DFT results

an isolated pair of neutral Ne and Bi atoms, lowest electronic state found, relative to the separate atoms by scalar-relativistic r²SCAN (remark: not checked against measurements; lacks spin-orbit coupling, which matters here) -> interatomic potential energy U(r) at r = 1.5 Å 13.37 eV, interatomic potential energy U(r) at r = 1.6 Å 9.213 eV, interatomic potential energy U(r) at r = 1.8 Å 4.773 eV, interatomic potential energy U(r) at r = 2 Å 2.800 eV, interatomic potential energy U(r) at r = 2.2 Å 1.512 eV, interatomic potential energy U(r) at r = 2.4 Å 0.813 eV
amorphous oxide with a metal composition of In:Ga:Zn = 10:1:1, In atom (bonded to 7 O; to 6 O without the defect; 3.57 Å from the defect) at interstitial H (charge -1; as a hydroxyl; nearest metals Ga at 2.4 Å, In at 2.8 Å, In at 3.0 Å, In at 3.1 Å and In at 3.1 Å) by HSE06 on r²SCAN geometries (remark: such values missed their lab check, which had only other elements; a learned potential made the glass; metals trap two of the electrons, and in HSE06 such forms are almost never as stable as charge +1; includes a lasting rearrangement of the glass; the sign means little, as η is near 1) -> C_Q (e²qQ/h) of ¹¹⁵In 159 MHz
gas-phase reaction B(OiPr)3 → BH(OiPr)2 + Me2CO by transition-state theory on ωB97M(2)//PBE0-D3(BJ) (remark: not checked against measurements) -> log10 of the HPL rate constant k∞ in s⁻¹ at 200 °C -16.9, log10 of the HPL rate constant k∞ in s⁻¹ at 300 °C -11.5, log10 of the HPL rate constant k∞ in s⁻¹ at 400 °C -7.6
amorphous SiO₂ with 4.1 Si-CH₃ groups/nm², O atom (in OH; bonded to H, and to Si of the surface; donating an H bond to O) of reacted H2O2 (split into OH (on Si) and CH4O (with CH3 from the slab, with no bond to the surface)), coverage 0.69 per nm² by PBEsol ΔSCF on r²SCAN+rVV10 geometries (remark: not checked against measurements; one small patch, and a learned potential made the glass; other products may be lower) -> O 1s binding energy shift relative to the O atom bonded to H and O in gas-phase H₂O₂ -4.03 eV
gaseous Ta(tBu)F4⁺, doublet, cation of: (tert-butyl)tetrafluorotantalum by ωB97X-D3(BJ) -> center-to-ligand Ta-C separation 2.511 angstrom, center-to-ligand Ta-F separation 1.828 angstrom, minimum C-Ta-F angle 83 degrees, maximum C-Ta-F angle 180 degrees, smallest ∠(F–Ta–F) 96 degrees, largest fluorine–tantalum–fluorine bond angle 119 degrees
an isolated pair of neutral Be and Cl atoms, lowest electronic state found, positive if the Cl end is positive by scalar-relativistic r²SCAN -> dipole moment with the atoms 0.7 Å apart 2.25 D, dipole moment with the atoms 0.8 Å apart 1.90 D, dipole moment with the atoms 0.9 Å apart 1.62 D, dipole moment with the atoms 1 Å apart 1.56 D, dipole moment with the atoms 1.1 Å apart 1.48 D, dipole moment with the atoms 1.2 Å apart 1.32 D
InGaZnO₄ (amorphous, quench rate = 270 K/ps), Zn atom (bonded to 4 O; 3.94 Å from the defect) at an O vacancy (charge 0; the missing O was bonded to 1 In, 1 Ga and 2 Zn; nearest metals Ga at 1.7 Å, In at 1.8 Å, Zn at 2.5 Å, Zn at 2.6 Å and Ga at 3.4 Å) by LAK on r²SCAN geometries (remark: such values missed their lab check; a learned potential made the glass) -> C_Q (e²qQ/h) of ⁶⁷Zn -25.0 MHz
polar orthorhombic HfO₂ (space group 29) with cation-site La at 6.25% and compensating O vacancies on 1.56% of the O sublattice, stress-free, one quasi-random Hf30La2O63 cell by r²SCAN+rVV10 (remark: not checked against measurements) -> a-axis length 5.263 angstrom, lattice constant b 5.043 angstrom, unit-cell dimension along the c axis 5.090 angstrom
dissociation of adsorbed AlBrI₂ into AlI₂* and Br* on Al-terminated Al₃Ta(110) by harmonic transition-state theory on r²SCAN+rVV10//rev-vdW-DF2 (remark: the same calculation in rev-vdW-DF2 missed its lab check on barriers) -> log10 of the forward rate coefficient in s⁻¹ at 200 °C 7.9, log10 of the forward rate coefficient in s⁻¹ at 300 °C 8.7, log10 of the forward rate coefficient in s⁻¹ at 400 °C 9.3, base-10 logarithm of the per-site reverse rate constant in s⁻¹ at 300 °C and unit coverages 11.5, base-10 logarithm of the reactive sticking coefficient at 300 °C 0.0
gas-phase reaction Ir(triaz)3 → Ir(triaz)2 + triaz, triaz: 1,3-diisopropyltriazenido by ωB97M-V//PBE0-D3(BJ) (remark: not checked against measurements) -> ΔH_diss(298 K) of the bond 304.7 kJ/mol, ΔG_rxn at 298 K and 1 bar 232 kJ/mol, ΔG_rxn at 500 K and 1 bar 181 kJ/mol, ΔG_rxn at 700 K and 1 bar 130 kJ/mol
reaction MeCpH* → (MeCp)* + H* on Rh(211), MeCpH: 1-methylcyclopentadiene by harmonic transition-state theory on r²SCAN+rVV10//rev-vdW-DF2 (remark: the same calculation in rev-vdW-DF2 missed its lab check on barriers; the slab's lower magnetic state isn't used) -> log10 of the forward rate coefficient in s⁻¹ at 200 °C 7.7, log10 of the forward rate coefficient in s⁻¹ at 300 °C 8.6, log10 of the forward rate coefficient in s⁻¹ at 400 °C 9.3, base-10 logarithm of the per-site reverse rate constant in s⁻¹ at 300 °C and unit coverages 4.4, base-10 logarithm of the reactive sticking coefficient at 300 °C 0.0
HfO2 [Pca21], N on O's site next to Si on Hf's site, in its lowest form at each charge by r2SCAN (remark: its two charges lie on unlike sites or axes; not checked against measurements) -> E(+1/-1) - E_VBM 1.48 eV, pressure coefficient of the (+1/-1) charge transition level with respect to the valence band edge 5 meV/GPa, d[E_C − ε(+1/-1)]/dP 6 meV/GPa